Formula & Space group & System & Functional & Remark & Result \\
\hline
amorphous In-Ga-Zn oxide (In:Ga:Zn = 3:1:1) & - & O atom (bonded to 4 In; 3.74 Å from the defect) at interstitial H (charge +1; as a hydroxyl; nearest metals Zn at 2.4 Å, Zn at 2.4 Å, In at 2.6 Å, Zn at 2.8 Å and Zn at 2.9 Å) & r²SCAN & such values missed their lab check; a learned potential made the glass & ¹⁷O quadrupolar coupling constant C_Q 3.07 MHz; quadrupolar asymmetry parameter ηQ 0.66 \\
bare TiN(100) surface & - & reaction [C4H9S]* + MoF6 → F* + [C4H9S]MoF5* at a full inhibitor layer of butanethiol (bound by BuSH → C4H9S* + ½ H2; 5.6 per nm²), supercell area 1.78 nm², p_gas = 10 Pa & transition-state theory on rev-vdW-DF2//r2SCAN+rVV10 & not checked against measurements; from a constrained structure, not a true saddle; the reference layer relaxed to a lower form; the top may be a constrained point on the way into the layer; with estimated vibrations & log10 of the reaction probability at 400 °C -15.0 \\
Al(C2H5)2(acac) adsorbed on Al-terminated θ-CuAl2(001) & - & acac: acetylacetonate & optB88-vdW//rev-vdW-DF2 & the same calculation in rev-vdW-DF2 missed its lab check on binding energies & adsorption Gibbs free energy ΔG_ads(T, p) at T = 200 °C and p = 10 Pa, harmonic approximation -0.63 eV; adsorption Gibbs free energy ΔG_ads(T, p) at T = 300 °C and p = 10 Pa, harmonic approximation -0.29 eV; adsorption Gibbs free energy ΔG_ads(T, p) at T = 400 °C and p = 10 Pa, harmonic approximation 0.04 eV \\
amorphous SiO2 with 4.1×10¹⁴ OH/cm² & - & tricarbonyl(trimethylenemethane)ruthenium adsorbed on a full inhibitor layer of butyltrihydroxysilane (bound by Si(nBu)(OH)3 + H* → SiC4H11O2* + H2O; 2.8 per nm²), supercell area of 1.45 nm² & optB88-vdW//r2SCAN+rVV10 & not checked against measurements; one patch of a glass that a learned potential made; the slab has a lower form & adsorption energy of the intact molecule, negative when bound -0.91 eV \\
gas-phase reaction Al(dmap)Cl2 → AlCl2 + dmap & - & dmap: 1-dimethylamino-2-propoxide & ωB97M(2)//PBE0-D3(BJ) & not checked against measurements & enthalpy of reaction at 298 K 607.6 kJ mol⁻¹ \\
an O vacancy in amorphous In-Ga-Zn oxide (In:Ga:Zn = 4:1:1) & - & 174-atom sample no. 7 & HISS + transition-state theory with r2SCAN prefactors & a learned potential made the glass; not checked against measurements & log10 of the defect diffusion coefficient in cm²/s for charge state +2 at 100 °C -24.6; log10 of the defect diffusion coefficient in cm²/s for charge state +2 at 200 °C -19.8; log10 of the defect diffusion coefficient in cm²/s for charge state +2 at 300 °C -16.6; log10 of the defect diffusion coefficient in cm²/s for charge state +2 at 400 °C -14.4 \\
regular network Hf-O bond near the interface of a-In2O3 with an a-HfO2 overlayer & - & 1.5 Å into the amorphous HfO2 from interface 2, total charge 0, reaction: Hf-O + H2O → Hf-OH + H-O & r²SCAN & one path at one site in one model; the bonds that change differ from those named; not checked against measurements & relative energy of the initial state (zero: separated neutral site and H2O gas molecule) -0.25 eV; energy at the top of the minimum-energy path relative to the unreacted neutral site and isolated H2O 0.51 eV; ΔEFS vs. neutral site + H2O(g) 0.19 eV \\
InGaZnO4 (amorphous) & - & O atom (neighbours Ga at 1.88 Å (which has 4 O), Zn at 2.04 Å (4 O), In at 2.11 Å (5 O), Zn at 2.37 Å (4 O); 2.05 Å from the defect) at an O vacancy (charge +2; the missing O was bonded to 2 In and 2 Zn; nearest metals Zn at 2.1 Å, In at 2.3 Å, In at 2.4 Å, Zn at 2.6 Å and Ga at 3.2 Å) & r²SCAN & not checked against measurements; a learned potential made the glass; without the cell's charged background, about 0.2 eV higher per unit of positive charge; with the core hole its sign may differ & O 1s XPS binding energy shift (initial-state approximation) referenced to the mean of all O sites in the defect-free film 0.68 eV; initial-state chemical shift of the O 1s XPS binding energy from the same atom's defect-free value 0.90 eV \\
Re2Al & I4/mmm & randomly placed Al atoms on Re sites, 6.2 per 100 lattice sites, or 9% of the Re sites & LDA on PBEsol geometries & - & electronic density of states at the Fermi energy, N(EF) 0.48 states/(eV atom) \\
gaseous InCl(AsH3)⁺ & - & doublet, cation of: (arsine)chloroindium & ωB97X-D3(BJ) & - & zero-point vibrational energy 0.701 eV; lowest harmonic frequency 52 cm^-1; harmonic wavenumber of the highest-frequency mode 2388 cm^-1 \\
Ta + Tl system (two neutral atoms in free space) & - & lowest potential curve found, separated-atom asymptote set to zero & scalar-relativistic CCSD(T) & not checked against measurements; lacks spin-orbit coupling, which matters here & interaction energy at a separation of 1.2 Å 138.1 eV; interaction energy at a separation of 1.3 Å 91.33 eV; interaction energy at a separation of 1.4 Å 61.01 eV; interaction energy at a separation of 1.5 Å 40.96 eV; interaction energy at a separation of 1.6 Å 27.56 eV; interaction energy at a separation of 1.8 Å 11.85 eV \\
amorphous In-Zn oxide (In:Zn = 1:5) & - & In atom (bonded to 5 O; 3.81 Å from the defect) at an O vacancy holding two H (charge 0; as two H on metals; the missing O was bonded to 3 In; nearest metals In at 2.0 Å, In at 2.3 Å, In at 2.8 Å, Zn at 3.5 Å and Zn at 3.6 Å) & HSE06 on r2SCAN geometries & such values missed their lab check, which had only other elements; a learned potential made the glass & indium-115 quadrupolar coupling C_Q -128 MHz \\